According to PBEsol, SrCaTi2O6 (space group R3m) (on the lattice of BaCaTi2O6) has a calculated direct gap E_g,dir of 2.367 eV.
In the lab, La2O3 (C-form, Ia-3) shows an optical gap of 5.6 eV (film, onset of strong absorption, UV absorption edge). According to GW (G0W0@PBE), A-type lanthanum oxide has a calculated direct gap E_g,dir of 5.798 eV.
According to PBEsol, ordered Mg2Ge0.5Si0.5O4 (space group P3m1, no. 156) (fixed Mg4SnSiO8 cell) has a calculated direct gap E_g,dir of 3.549 eV.
At the r²SCAN level, ordered Hf0.5Zr0.5SiO4 (space group Pmmm, no. 47) shows a calculated direct gap E_g,dir of 2.485 eV.